DFT results

We ran DFT-PBEsol on the (001) surface plane of rock-salt MgS (7.8 Å slab) and found that its surface energy is 0.51 J/m².

We ran DFT-PBE on the (111) surface plane of CaF2-type PtAl$_2$ (13.6 Å slab) (remark: doubtful: it includes the strain energy of another functional's geometry) and found that its surface energy is 1.23 J/m².

When the (11$\bar{2}$0) surface plane of WC-type NbN (5.9 Å slab) is calculated with DFT-PBE (remark: doubtful: it includes the strain energy of another functional's geometry), the surface energy is 2.92 J/m².

When the (0001) surface of Hf [P6/mmm] (7.1 Å film) is calculated with MACE-MPA-0 (machine-learned potential), the surface energy is 1.84 J/m².